## L12 Fe3Pt (Pm-3m), (111) surface, 8.5 Å film
r²SCAN results
density of electronic states g(E) within roughly 0.2 eV on either side of the Fermi level: 1.109 states/eV per atom
spin polarization near the Fermi level: -68.23 %
max. atomic spin moment ms: 3.101 μB

## Ni (Fm-3m), (111) surface, 6.1 Å film
LDA results
density of electronic states g(E) within roughly 0.2 eV on either side of the Fermi level: 2.047 states/eV per atom
spin polarization near the Fermi level: -83.51 %
max. atomic spin moment ms: 0.686 μB

## (101̄0) CoAg surface (R3̄m), 5.4 Å film
GGA-PBEsol results
density of electronic states g(E) within roughly 0.2 eV on either side of the Fermi level: 1.194 states/eV per atom
spin polarization near the Fermi level: -73.24 %
max. atomic spin moment ms: 1.807 μB

## (100) Pt₂GeSi surface (Pmn2₁), 7.3 Å film
GGA-PBEsol results
density of electronic states g(E) within roughly 0.2 eV on either side of the Fermi level: 0.400 states/eV per atom